DFT results

- Si vacancy near the interface of SiO₂ on the (0001) and (000-1) faces of 4H-SiC, 5.8 Å into the 4H-SiC from interface 1, the Si face, (0001), of 4H-SiC against SiO2, at a site bonded to 4 C: HSE06 (remark: one site in one model; the defect moves or rebonds away from this site; this method missed its lab check) vertical +1 → 0 trap level referenced to the VBM of 4H-SiC 2.49 eV, reorganization energy in the final charge state, q = +1 → 0 0.52 eV, vertical 0 → +1 trap level referenced to the VBM of 4H-SiC 1.45 eV, reorganization energy in the final charge state, q = 0 → +1 0.52 eV, ΔQ = (Σ mi ΔR_i²)^½ between charge states +1 and 0 1.8 amu^½ Å